{"formula": "ScInO3", "sg": "R3c", "xc": "HSEsol", "calculated band-gap energy [eV]": 4.32}
{"formula": "ZnHgMgSe3", "sg": "P3m1", "case": "at the lattice parameters of MgHgZnS3", "xc": "PBEsol", "remark": "doubtful", "DOS near E_F (about ±0.2 eV) [states/eV per atom]": 0.223}
{"formula": "spinel Co2NiS4", "case": "+1.6% uniaxial strain parallel to [110]", "xc": "PBEsol", "volumetric mass density [g cm⁻³]": 5.184, "mean nearest-neighbour (NN) spacing [angstrom]": 2.162, "shortest bond length from S to its first coordination sphere [angstrom]": 2.138, "largest S–ligand distance in the first coordination shell [angstrom]": 2.224, "⟨ε_⊥⟩ [%]": -0.527}
{"formula": "InSbTe3", "case": "2D form, at the lattice parameters of BiSbTe3", "xc": "r2SCAN", "remark": "doubtful", "EA [eV]": 4.59}